When the Al2O3/4H-SiC(0001) interface with one nearby C atom replaced by Si (Al2O3/4H-SiC(000-1) (C face) interface 2, site in the 4H-SiC 5.8 Å from the interface, 4 Si neighbours) is calculated with r2SCAN (remark: one site in one model; the same calculation in HSE06 missed its lab check), the effective U for charge state +1 is 0.41 eV.

When O_i at the SiO2/GaN interface for both polarities of GaN (0.8 Å into the amorphous SiO2 from interface 1, the Ga face, (0001), of GaN against SiO2, bonded to 2 Ga + 1 Si at charge +1, bonded to 1 Ga + 1 Si at charge -2) is calculated with HISS (remark: one site in one model; the defect moves or rebonds away from this site; the same calculation in HSE06 missed its lab check), the effective U for charge state 0 is 1.95 eV and the effective U for charge state -1 is -0.31 eV.

We ran r2SCAN on H_i at the Si3N4/Al0.25Ga0.75N interface for both polarities of Al0.25Ga0.75N (z = 2.0 Å into the Al0.25Ga0.75N from interface 2, Al0.25Ga0.75N N face (000-1) against Si3N4, coordination 1 N (q = +1) and 3 Al (q = -1)) (remark: one site in one model; the same calculation in HSE06 missed its lab check) and found that its effective U for charge state 0 is -2.38 eV.

We ran HISS on an O vacancy near the interface of nitrided SiO2 on 4H-SiC(11-20) (a-SiO2 side, 0.6 Å from interface 1, site with 2 Si nearest neighbors) (remark: one site in one model; the same calculation in HSE06 missed its lab check) and found that its effective U for charge state +1 is -0.18 eV and its effective U for charge state 0 is 4.78 eV.

When a Si vacancy near the interface of HfO2 on Si(001) (0.3 Å into the Si from interface 2, the lower (001) face of Si against HfO2, at a site bonded to 2 O + 2 Si) is calculated with r2SCAN (remark: one site in one model; includes a wider rearrangement of the stack; not converged with the cell's size; the same calculation in HSE06 missed its lab check), the effective U for charge state -1 is 0.94 eV and the effective U for charge state -2 is -1.05 eV.

When near-interfacial aluminum vacancy in the Al2O3/Al0.25Ga0.75N(0001) system (4.1 Å into the Al0.25Ga0.75N from interface 2 (N-face (000-1) Al0.25Ga0.75N against Al2O3), site bonded to 4 N) is calculated with HSE06 (remark: one site in one model; the defect moves or rebonds away from this site; not converged with the cell's size; this method missed its lab check), the effective U for charge state +3 is 0.83 eV.

When a near-interface H interstitial at coherently strained In0.5Ga0.5As on InP(001) (3.1 Å into In0.5Ga0.5As from interface 1, bonded to 1 As in charge state +1 and to 1 Ga in charge state -1) is calculated with TASK (remark: one site in one model; its depth differs with its charge; the same calculation in HSE06 missed its lab check), the effective U for charge state 0 is -0.76 eV.

When a Ge vacancy near the SiO2/Si0.75Ge0.25(001) interface (Si0.75Ge0.25 strained to Si) (d_int = 4.7 Å in Si0.75Ge0.25 (interface #2), 1NN shell: 1 Ge, 3 Si) is calculated with HISS (remark: one site in one model; a nearby site is lower; a lower state of another sort isn't counted; the same calculation in HSE06 missed its lab check), the effective U for charge state +1 is 0.52 eV.

We ran r2SCAN on H_i near the a-La2O3/a-HfO2 interface (5.2 Å deep in the amorphous HfO2 measured from interface #1, number of bonds: 1 to O for charge +1 e, 3 to Hf for charge -1 e) (remark: one site in one model; the H stays a proton, with its electrons on the stack's own atoms; the same calculation in HSE06 missed its lab check) and found that its effective U for charge state 0 is -3.42 eV.

We ran HSE06 on interstitial H near the orthorhombic Hf0.5Zr0.5O2(100)/amorphous Al2O3 interface (0.2 Å into orthorhombic Hf0.5Zr0.5O2 from interface 2, bonded to 1 O in charge state +1 and to 1 Al in charge state -1) (remark: one site in one model; the H stays a proton, with its electrons on the stack's own atoms; its depth differs with its charge; this method missed its lab check) and found that its effective U for charge state 0 is -2.55 eV.

We ran HSE06 on Al substituting for Hf near the a-HfO2/a-Al2O3 interface (a-HfO2 side, 5.5 Å from interface 2, site with 6 O nearest neighbors) (remark: one site in one model; involves a charge at which the stack's own anions bond to each other; this method missed its lab check) and found that its effective U for charge state 0 is -0.59 eV.

When O interstitial near the m-HfO2(001)/a-SiO2 interface (2.1 Å into the monoclinic HfO2 from interface 1, bonded to 1 O at charge +2, bonded to 1 Hf + 2 Si at charge -2) is calculated with HISS (remark: one site in one model; includes a wider rearrangement of the stack; the defect moves or rebonds away from this site; not converged with the cell's size; its depth differs with its charge; the same calculation in HSE06 missed its lab check), the effective U for charge state +1 is -1.31 eV and the effective U for charge state 0 is 1.57 eV.

We ran HISS on N_i near the a-HfO2/a-InGaZn4O7 interface (0.6 Å into the amorphous HfO2 from interface 2, bonded to 3 O at charge +5, bonded to 1 Hf + 1 In + 1 O + 1 Zn at charge -1) (remark: one site in one model; includes a wider rearrangement of the stack; its depth differs with its charge; the same calculation in HSE06 missed its lab check) and found that its effective U for charge state +1 is -0.16 eV.

When substitutional As on the Ga site near the interface of HfO2 on GaAs(110) (1.1 Å into the GaAs from interface 2, the lower (110) face of GaAs against HfO2, site bonded to 3 As + 1 O) is calculated with TASK (remark: one site in one model; includes a wider rearrangement of the stack; the defect moves or rebonds away from this site; not converged with the cell's size; the same calculation in HSE06 missed its lab check), the effective U for charge state -1 is -0.54 eV, the effective U for charge state -2 is 0.97 eV and the effective U for charge state -3 is -0.07 eV.

We ran HSE06 on interstitial Cl near the interface of HfO2/SiO2 on Si(001) (model 2) (1.7 Å into the amorphous SiO2 from interface 4, the lower (001) face of Si against SiO2, bonded to 1 Si at charge +1, bonded to 1 Hf + 1 Si at charge -1) (remark: one site in one model; its rebonding leaves an atom further out short of a bond; not converged with the cell's size; its depth differs with its charge; this method missed its lab check) and found that its effective U for charge state 0 is 0.54 eV.

We ran HSE06 on (O2)_i in amorphous In–Ga–Zn–O (In:Ga:Zn = 1:1:2) (void-adjacent site where it sits as triplet O2 in charge state 0, neither O bonded to a metal) (remark: a learned potential made the glass; not checked against measurements, and a related check on crystals missed; one site in one model; includes a lasting rearrangement of the glass) and found that its effective correlation energy U_eff is 0.15 eV.

We ran r2SCAN on N on Si's site near the interface of pseudomorphic Si0.75Ge0.25 on Si(001) (0.3 Å into the Si0.75Ge0.25 from interface 1, at a site bonded to 1 Ge + 3 Si) (remark: one site in one model; the same calculation in HSE06 missed its lab check) and found that its effective U for charge state 0 is 0.52 eV.

When a missing Ga atom near the Al2O3/Ga-terminated GaAs(001) interface (distance into GaAs from interface 1 of 0.8 Å, interface 1 being the upper (001) face of GaAs with cation termination, against Al2O3, neighbours 2 As + 2 O) is calculated with TASK (remark: one site in one model; includes a wider rearrangement of the stack; not converged with the cell's size; the same calculation in HSE06 missed its lab check), the effective U for charge state 0 is -0.17 eV.

We ran HSE06 on O_i at the SiO2/Al0.25Ga0.75N interface for both polarities of Al0.25Ga0.75N (0.5 Å into the amorphous SiO2 from interface 2, the N face, (000-1), of Al0.25Ga0.75N against SiO2, bonded to 1 Ga + 1 Si at charge +2, bonded to 1 Ga + 1 Si at charge -2) (remark: one site in one model; includes a wider rearrangement of the stack; the defect moves or rebonds away from this site; an unsure charge correction; its depth differs with its charge; this method missed its lab check) and found that its effective U for charge state -1 is -2.57 eV.

When interstitial H near the interface of ZrO2/SiO2 on Si(001) (1.0 Å into amorphous ZrO2 from interface 3 (the second SiO2/ZrO2 interface), bonded to 1 O at charge +1 and to 2 Zr at charge -1) is calculated with r2SCAN (remark: one site in one model; the H stays a proton, with its electrons on the stack's own atoms; not converged with the cell's size; its depth differs with its charge; the same calculation in HSE06 missed its lab check), the effective U for charge state 0 is -2.88 eV.

We ran HISS on a vacancy on the Ga site near the interface of Al2SiO5 and GaN (0001) (1.5 Å into the GaN from interface 2 (N-face (000-1) GaN against Al2SiO5), site bonded to 4 N) (remark: one site in one model; not converged with the cell's size; the same calculation in HSE06 missed its lab check) and found that its effective U for charge state -2 is 0.98 eV.

We ran TASK on V_In near the HfO2/In-terminated InAs(001) interface (6.7 Å into the InAs from interface 2, the lower cation-terminated (001) face of InAs against HfO2, at a site bonded to 4 As) (remark: one site in one model; a broken-symmetry spin state; the same calculation in HSE06 missed its lab check) and found that its effective U for charge state -2 is 0.40 eV.